YAg(SO4)2 [R-3]; r²SCAN; volume: 12.9 Å³/atom